1. Ir (111) on a zircon-structured HfSiO4 (101) substrate: r2SCAN+rVV10 interfacial spacing d 2.32 angstrom
2. ZnP2 (001)/Fe2O3 (10-11): r2SCAN+rVV10 with HSE06 band edges valence band step from Fe2O3 to ZnP2 1.74 eV, conduction band step from Fe2O3 to ZnP2 0.42 eV
3. La2Sb on GaN(10-10): r2SCAN specific interfacial energy -0.23 J m⁻²
4. TiAlN2 (001) [rock salt (100)]/YB6 (111): r2SCAN+rVV10 work of interfacial separation 1.88 J m⁻², shortest distance across the interface 1.57 angstrom, contact potential difference V_CPD -2.57 eV
5. In0.375Ga0.625As0.375P0.625/AlAs on GaAs(001): HSE06+SOC conduction band step from In0.375Ga0.625As0.375P0.625 to AlAs 0.089 eV, valence band step from AlAs to In0.375Ga0.625As0.375P0.625 0.323 eV, theoretical bandgap of In0.375Ga0.625As0.375P0.625 1.560 eV, theoretical bandgap of AlAs 1.971 eV
6. P63/mmc MoSe2(0001) on Fm-3m BaF2(111): r2SCAN+rVV10 work of interfacial separation 0.27 J m⁻², shortest distance across the interface 3.07 angstrom, interface dipole 0.10 eV
7. tungsten containing dissolved chlorine at 600 kelvin: r2SCAN ΔG_seg (bulk → GB) -2.774 eV, solute segregation energy at the strongest trapping site -3.255 eV, solute misfit volume 0.544 Å3
8. P3221 SiO2(10-10) on Cmc21 Si2N2O(110): r2SCAN+rVV10 with HSE06 band edges valence band step from Si2N2O to SiO2 -1.24 eV, conduction band step from Si2N2O to SiO2 -0.03 eV
9. film of largely disordered CaPt on a-ZrO2, interfacial oxygen 2 nm⁻²: r2SCAN (remark: a learned potential made the glass) vacuum work function of the electrode cleaved from the insulator 3.212 eV, work of separation W_sep without relaxation 3.368 J m⁻²
10. CuBr (110)/cubic GaN (110): r2SCAN+rVV10 with HSE06 band edges valence band step from GaN to CuBr 1.99 eV, conduction band step from GaN to CuBr 1.17 eV
11. Pmn21 Te2SO7(010) on F-43m HfPdSn(100): r2SCAN+rVV10 work of interfacial separation 0.75 J m⁻², shortest distance across the interface 2.02 angstrom, interface dipole 1.84 eV
12. Rh (001) on a rhombohedral perovskite-structured LaAlO3 (10−10) substrate: r2SCAN+rVV10 with HSE06 band edges n-SBH 2.21 eV
13. CuCl (100)/triclinic HfZrO4 (001) [baddeleyite (001)]: r2SCAN+rVV10 with HSE06 band edges valence band step from HfZrO4 to CuCl 2.90 eV, conduction band step from HfZrO4 to CuCl -0.10 eV
14. CrN (100)/monoclinic Ga2O3 (100): r2SCAN+rVV10 with HSE06 band edges valence band step from Ga2O3 to CrN 3.14 eV, conduction band step from Ga2O3 to CrN 0.59 eV
15. 4H-SiC–a-Hf0.7Be0.3O1.7 interface: r2SCAN with hybrid band edges (remark: a learned potential made the glass; this method failed a lab check: barrier for electrons) conduction-band offset ΔEc (Hf0.7Be0.3O1.7 relative to 4H-SiC) 1.211 eV
16. film of Os3Sr on a-HfSiO4: r2SCAN (remark: a learned potential made the glass; this method failed a lab check: effective work function on HfO₂) effective metal work function 3.638 eV
17. ThTe (110)/InGaZnO4 (11-20): r2SCAN+rVV10 (remark: this method failed a lab check: work of separation) work of interfacial separation 2.56 J m⁻²
18. Tm (0001)/SrSi6N8 (010) Schottky contact: r2SCAN+rVV10 with HSE06 band edges (remark: this method failed a lab check: a barrier's change between two metals on one substrate; 4f levels left out) n-SBH 2.01 eV, p-SBH 2.44 eV
19. Pt3Bi on amorphous ZrO2: r2SCAN (remark: a learned potential made the glass; this method failed a lab check: effective work function on HfO₂) effective metal work function 4.546 eV
20. W (110) on a wurtzite-structured AlN (10−10) substrate: r2SCAN+rVV10 with HSE06 band edges n-SBH 2.71 eV
21. F-43m TiPtGe(110) on Fd-3m Lu2Sn2O7(110): r2SCAN+rVV10 work of interfacial separation 2.09 J m⁻², shortest distance across the interface 1.82 angstrom, interface dipole 1.04 eV
22. TiSe2 (0001)/CdTe (110) Schottky contact: r2SCAN+rVV10 with HSE06 band edges (remark: this method failed a lab check: a barrier's change between two metals on one substrate) n-SBH 1.09 eV, p-SBH 0.20 eV
23. Ga in place of Ge or Si at the interface of NiSi0.5Ge0.5(010) on Si0.5Ge0.5(001), 0.81×10¹⁴ per cm²: r2SCAN (remark: the Fermi level reaches a band edge; an idealized interface; this method failed its lab check) n-type SBH modulation by the interfacial dopant, relative to the undoped contact 0.01 eV
24. film of Co3Mo on a-Al2O3: r2SCAN with HSE06 band edges (remark: a learned potential made the glass; doubtful) p-SBH 3.952 eV